Calculated properties

With r2SCAN meta-GGA, we obtain for AgCuI2 (space group No. 115) (remark: doubtful: it includes the strain energy of another functional's geometry) an energy of mixing from CuI and AgI in the F-43m structure of 9.296 meV/atom.